Simulation summary

- tetragonal La4Ge2As [I-42d], Ge-site Ga (Ga_Ge), site fraction 1/8: HISS density of states within about 0.4 eV of the Fermi level 0.592 states/eV per atom
- triclinic TiNb4WC4 [P-1]: DFT (LDA) density of states within about 0.4 eV of the Fermi level 0.432 states/eV per atom
- Ba2AuSb [P4/mmm], neutral Sb interstitial, 32-atom cell: hybrid DFT (HSE06) density of states within about 0.4 eV of the Fermi level 0.308 states/eV per atom
- tetragonal Fr2WOCl5 [I4mm], O-site N (N_O), site fraction 1/4: hybrid DFT (HSE06) density of states within about 0.4 eV of the Fermi level 0.250 states/eV per atom
- trigonal Ti3Cr3CN5 [P3m1]: hybrid DFT (HSE06) (remark: not the ground state) density of states within about 0.4 eV of the Fermi level 0.151 states/eV per atom, spin polarisation near the Fermi level -15.29 %, largest spin moment on one atom 2.656 μB
- triclinic ordered Hf0.375Zr0.625N [P-1]: r2SCAN+SOC density of states within about 0.4 eV of the Fermi level 0.300 states/eV per atom
- tetragonal Hf3FeRh2 [P4/mmm], Rh-site Ag (Ag_Rh), site fraction 1/8: DFT (r2SCAN) density of states within about 0.4 eV of the Fermi level 0.665 states/eV per atom, spin polarisation near the Fermi level 10.37 %, largest spin moment on one atom 1.714 μB
- tetragonal ZnRu7Si8 [I4/mmm], small pair separation: DFT (r2SCAN) density of states within about 0.4 eV of the Fermi level 0.247 states/eV per atom
- orthorhombic Au5Ag [Cmmm]: DFT-PBEsol (remark: doubtful) density of states within about 0.4 eV of the Fermi level 0.269 states/eV per atom
- rhombohedral Zn3Ga3Al [R-3], neutral vacant Al site (Vac_Al), supercell size: 28 atoms: hybrid DFT (HSE06) density of states within about 0.4 eV of the Fermi level 0.267 states/eV per atom
- La2Pt6Ga [C2/m]: hybrid DFT (HSE06) density of states within about 0.4 eV of the Fermi level 0.282 states/eV per atom
- LaTa6Sn6 [P6/mmm], neutral Sn vacancy (site 1 of 3), 26-atom cell: r2SCAN+SOC density of states within about 0.4 eV of the Fermi level 0.519 states/eV per atom